Calculated properties

| formula | symmetry | case | method | result |
|---|---|---|---|---|
| KTaN₂ | I4̄2d | gap: own, wavelength: 589, thickness: 500 | r2SCAN with independent particles and r2SCAN's gap, at long wavelengths | long-wave refractive index by independent particles 2.32; long-wave birefringence by independent particles 0.024 |
| K₂Li₂Th₃P₄ | P3m1 | element: K | PBEsol, harmonic | lowest optical phonon at Γ (negative if imaginary) by PBEsol 25 cm⁻¹; highest phonon at Γ without the LO shift by PBEsol 450 cm⁻¹; lowest phonon among the waves that double the cell (negative if imaginary) by PBEsol 4 cm⁻¹; most imaginary phonon (negative, or 0 if there is none) by PBEsol 0 cm⁻¹; top of the phonon spectrum by PBEsol 450 cm⁻¹; mean phonon frequency by PBEsol 195 cm⁻¹ |